Calculated properties

With DFT-PBEsol, we obtain for P substituting for Si at the coincidence interface of B20 CoSi(001) with Ta-terminated WC-type TaN(0001) (one solute atom per 1.54 nm², matched at 8:21 surface cells, rotated by 0°, TaN strained by -0.5% and -1.5%) (remark: not checked against measurements; an idealized interface, with no sites tried inside the TaN; the interface was relaxed in a higher electronic state) a segregation energy from a substitutional site in bulk CoSi (negative if bound) (most stable site) of -0.86 eV.
With DFT-r2SCAN, we obtain for Cl substituting for Co at the coincidence interface of B20 CoSi(001) with Ru(0001) (most open Co site, substitutional, solute density 1 per 0.96 nm², matching ratio 5:15 surface cells, θ = 11.6°, Ru strain of 2.5% and -1.4%) (remark: not checked against measurements; an idealized interface, with no sites tried inside the Ru; r2SCAN probably overstates its magnetism; may not be fully relaxed; the host has moments that may be an artifact; the interface was relaxed in a higher electronic state; the solute relaxes over 1 Å off that site) a segregation energy from a substitutional site in bulk CoSi (negative if bound) of -2.93 eV.
Calculations on substitutional C (for Si) at the B20-CoSi/bcc-Ta (001)/(110) coincidence interface (substituting for Si on the interface plane, one solute atom per 1.15 nm², matched at 6:15 surface cells, rotated by 1°, Ta strained by 2.7% and -3.2%) with DFT-r2SCAN (remark: not checked against measurements; an idealized interface, with no sites tried inside the Ta; r2SCAN probably overstates its magnetism; a lower structure may exist; a lower, rearranged form isn't counted; may not be fully relaxed; the host has moments that may be an artifact; the interface was relaxed in a higher electronic state; the solute relaxes over 1 Å off that site) yield a segregation energy from a substitutional site in bulk CoSi (negative if bound) of -2.35 eV.